Calculations on CuTaF8 (space group P21/c) with r2SCAN+rVV10 yield a volume per atom of 12 Å³/atom.

With PBEsol, we obtain for Al₂MnRh (space group I4/mmm, tetragonal) a maximum local moment m_max of 2.44 Bohr magnetons, a Js of 0.00 T, a magnitude of the spin polarisation P at the Fermi energy of 0.00 % and an energetic preference for ferromagnetism over the lowest-lying alternative ordering of -49 meV per magnetic atom.